A surface Ru atom (bonded to 2 H and 9 Ru, and to Cl of the adsorbate; level with the adsorbate-free surface's top heavy atom; one of 3 alike) beside reacted Cl2 (split into 2 × Cl (on Ru)) on Ru(0001) with 1 ML of H in fcc sites (surface coverage 0.99 nm⁻²) was studied in r²SCAN on r²SCAN+rVV10 geometries (remark: other products may be lower), where its ground-state Bader charge of Ru equals 0.22 e and its net Bader charge of the core-ionized ruthenium atom, core-hole charge included equals -0.10 e.
Ruthenium on an aluminum site at an antiphase domain boundary lying on (112) in ruthenium aluminide [Pm-3m, cubic] (1/2[11-1] translation, with the structure then moved off ideal parallel to the fault plane) was studied in r²SCAN, where its Bader charge on Ru at the site closest to the fault plane equals -0.88 e, its dNN(Ru), site closest to fault plane equals 2.552 Å, its ruthenium Bader net charge away from the fault (bulk-like site) equals 0.07 e, its Ru nearest-neighbour distance far from the fault plane equals 2.589 Å and its ΔV_rel at a site remote from the fault plane equals 2.4 Å3.